Calculations on a Si atom (bonded to 3 Si at 2.28 to 2.33 Å; 2.7 Å from the defect's centre; 2.2 Å into the Si from the interface) at C on Si's site with added H (charge -1; 3.8 Å into the Si from the interface) in a stack of Si(001) with an overlayer of SiO2 with r2SCAN ΔSCF on HSE06 geometries (remark: atoms' shifts narrowly missed their lab check; one small model of the interface; the frozen core made Si's shifts 12% too large in test molecules) yield a core-level Si 2p binding-energy shift (relative to the mean line inside the Si without the defect) of -1.59 eV.